First-principles data

When rhombohedral Ru3 Sb2 Zr2 (R3m) is calculated with r2SCAN meta-GGA, the frequency of the highest polar LO mode is 271 cm-1.

When HgZn2Se3 (Cc) is calculated with r2SCAN and r2SCAN+rVV10, the clamped-ion dielectric permittivity ε(∞) is 7.80, the ε<sub>0</sub> − ε<sub>∞</sub> is 5.09, the optical refractive index is 2.79, the n<sub>max</sub> − n<sub>min</sub> is 0.044, the reflectivity below the band gap is 0.223 and the electronic polarizability volume is 24.2 Å³ per formula unit.